When ZnCu2V (Pmmm) is calculated with r2SCAN (remark: the magnetic order is undecided), the net spin moment is 0.00 μB/atom.
When iron ditelluride (Pa-3) is calculated with r2SCAN+rVV10, the largest atomic magnetic moment is 3.00 μB, the magnetization is 0.00 T, the abs(P(EF)) is 0.00 % and the energetic preference for ferromagnetism over the lowest-lying alternative ordering is -32 meV per magnetic atom.
When Al5BeCo8 (Cmmm) is calculated with r2SCAN (remark: the magnetic order is undecided), the net spin moment is 0.00 μB/atom.
When Cu4Ti3Ca3 (P4/mmm) is calculated with r2SCAN, the largest atomic magnetic moment is 1.19 μB, the magnetization is 0.00 T, the abs(P(EF)) is 0.00 % and the energetic preference for ferromagnetism over the lowest-lying alternative ordering is -89 meV per magnetic atom.
When a (101)-oriented surface of niobium(III) oxide (C2/c) is calculated with r2SCAN, the surface energy per unit area is 1.20 J/m2.
When vanadium pentoxide (F-43m) is calculated with G0W0@r2SCAN, the calculated G0W0+SOC direct band gap is 1.84 eV and the calculated G0W0+SOC direct–fundamental gap difference is 0.19 eV.
When Mg4SnB2 (Cm) is calculated with PET-MAD, harmonic, on a structure that the potential relaxed and DFT didn't, the lowest Γ-point optical phonon frequency from a machine-learned potential (negative if imaginary) is 29 cm-1, the ω_max(Γ) (MLIP, no LO-TO splitting) is 690 cm-1, the lowest vibrational wavenumber among modes that double the unit cell (machine-learned force field, negative when imaginary) is 16 cm-1, the largest imaginary phonon frequency from a machine-learning potential (given as negative, 0 if none) is 0 cm-1, the phonon ω_max (MLIP) is 693 cm-1 and the mean phonon frequency ⟨ω⟩ (MLIP) is 273 cm-1.
When PtBi2O6 (Pca2_1) is calculated with r2SCAN+rVV10, the density is 10.51 g/cc, the formation energy ΔEcp relative to the most competing phases is 116 meV atom⁻¹, the E_coh per atom is 4.09 eV per atom and the D(EF) is 0.46 per eV per atom.
We ran r2SCAN on Pd2RbF6 (Fd-3m) and found that its largest atomic magnetic moment is 1.06 μB, its magnetization is 0.23 T, its abs(P(EF)) is 100 % and its energetic preference for ferromagnetism over the lowest-lying alternative ordering is 23 meV per magnetic atom.
When Li2MnSiO6 (P2_1/m) is calculated with r2SCAN, the bulk modulus B is 137 GPa.
When MoSnAu2S6 (P2_1/m) is calculated with r2SCAN+rVV10, the average volume per atom is 20.8 Å³ per atom.
We ran r2SCAN on Ba3Zn2O5 (Pbcn) and found that its average volume per atom is 17.4 Å³ per atom.